At the PBEsol level, substitutional Ti (Ir site) at the 1/2⟨110⟩ dislocation of 60° character in Ir (iridium) (Fm-3m, no. 225) (Burgers vector b = 1/2⟨110⟩, ξ = ⟨110⟩, glide on (111), linear defect density of 1 per 8.1 Å) shows a distance of its best site from the core's centre of 2.1 Å and an excess Voronoi volume of its best site in the clean core of 4.3 %. According to r2SCAN, C interstitial at the Si-core 90° basal Shockley partial dislocation in SiC (silicon carbide) (P63mc, no. 186) (4H polytype, Burgers vector 1/3⟨1-100⟩, line along ⟨11-20⟩, glide plane (0001), core structure: glide set, with the single-period reconstruction, one defect per 12.3 Å of line) has a distance of its best site from the core's centre (charge 0) of 0.8 Å and an excess Voronoi volume of its best site in the clean core (charge 0) of 4.2 %.